DFT results

At the HLE17 level, monoclinic SnSi3C2Ge2 (Pm) shows a density of states within about 0.4 eV of the Fermi level of 0.043 states/eV per atom.